DFT results

r2SCAN+rVV10 predicts that half-Heusler MgPtSn has a formation energy of -0.71 eV per atom.
r2SCAN meta-GGA predicts that hexagonal AgAu [P-6m2] has a formation energy of -0.05 eV per atom. Experimentally, Ag0.5Au0.5 (alloy, Fm-3m) has a formation enthalpy of -0.95 kcal/mol (solid solution).
r2SCAN meta-GGA predicts that tetragonal LiCuIn2S4 [I-4] has a formation energy of -0.89 eV per atom.
r2SCAN meta-GGA predicts that trigonal Ta3W2Ir [P-3m1] has a formation energy of -0.31 eV per atom.